First-principles data

Compound	System	Method	Workfunction [eV]
platinum monoboride (PtB)	thin (100)-oriented layer, around 8 angstroms thick, outermost platinum swapped out for palladium	r2SCAN meta-GGA	4.62